Simulation summary

formula & space group & method & direction-averaged hole mass from HSE06 [m_0] \\
\hline
BeHgTe2 & I-42d, #122 & HSE06 with spin-orbit coupling where it matters, averaged at 300 K, over all directions & 0.45 \\